r²SCAN gives La3Zr7Ir4 [C2/m] an interband ε2 (3 eV) of 15 and an interband ε2 (5 eV) of 10.
r²SCAN+U gives Fe₅Cr(PO₄)₆ [#146] an elastic constant (C15) of -0.8 GPa.
r²SCAN gives Pd₆PtGe₂ [#166] a field gradient Vzz (Ge) of -3.58 ×10²¹ V/m², a field gradient's asymmetry (Ge) of 0.00, a quadrupole coupling size (Ge) of 16.9 MHz and a highest NQR line (Ge) of 2.82 MHz.
r²SCAN predicts that Ni₂Bi₃Te [#12] has a nearest neighbours (Ni–Te) of 2.57 Å and a nearest neighbours (Ni–Bi) of 2.65 Å.
r²SCAN+U predicts that AgCu₃Cr₄O₁₂ [#204] has a nearest neighbours (Cu–O) of 1.85 Å, a nearest neighbours (Cr–O) of 1.94 Å and a nearest neighbours (Ag–O) of 2.61 Å.
r²SCAN+rVV10 predicts that CsGdCl₄ [#2] has a net magnetic moment of 0.00 μB per atom.
r²SCAN gives BaCaPd₂As₂ [#164] a volume of 23.7 Å³ per atom.
r²SCAN gives La21Mn8C12Bi7 [Fm-3m] a nearest neighbours (Mn–C) of 2.00 Å, a nearest neighbours (La–C) of 2.56 Å and a nearest neighbours (La–Bi) of 3.46 Å.
r²SCAN gives Ca₄Ag₃Au [#123] a shear modulus of 16.5 GPa, a Young's modulus of 43.9 GPa, a Poisson ratio of 0.33, a density of 5.74 g/cm³, a hydrostatic bulk modulus of 43.5 GPa and a universal anisotropy index of 0.17.
r²SCAN gives Co8Ni3 [C2/m] a mean Bader charge (Co) of 0.07 e and a mean Bader charge (Ni) of -0.19 e.
r²SCAN predicts that BaYMgNbO6 [P1] has a bulk over shear modulus of 1.85, a longitudinal sound speed of 6.51 km/s, a transverse sound speed of 3.65 km/s, a mean sound speed of 4.06 km/s, a Debye temperature of 517 K and a minimum lattice thermal conductivity of 1.4 W/(m K).
r²SCAN shifted to the HSE06 gap gives Na₈SnSi₆O₁₈ [#166] an onset of direct absorption at 1 per μm of 6.27 eV, a calculated onset above band gap of 0.32 eV, an onset of direct absorption at 10 per μm of 7.54 eV, a direct absorption at 589 nm of 0.00 per μm and an efficiency of an ideal solar cell 0.5 μm thick by direct absorption of 0.0 %.